Simulation summary

| Formula | System | Method | Minimum adsorbate–surface Ru–Al distance [angstrom] | Shortest Ru-Ru bond length at the adsorbate/surface interface [angstrom] | Minimum adsorbate–surface Cl–Al distance [angstrom] | Intra-adsorbate Ru–Cl bond length [angstrom] |
|---|---|---|---|---|---|---|
| RuCl on the Al-terminated (100) surface of RuAl precovered with 5.6 I/nm² | surface cell area 1.07 nm² | rev-vdW-DF2 | 2.35 | 3.10 | 2.25 | 2.47 |